Calculations on a H–vacancy defect pair (H_i–V_Si) in c-Si (charge -1, spin 1, about C3v symmetry, nucleus: Si with 4 Si at 2.36 to 2.37 Å, 2.37 Å from the atom with the most spin, mean of 6 alike) with HSE06 hybrid DFT (remark: the ground state is unsure; the isotropic part lacks core polarization) yield a ²⁹Si isotropic hyperfine coupling constant of -10.9 MHz and an anisotropic ²⁹Si hyperfine constant b (A∥ = a + 2b) of -2.23 MHz.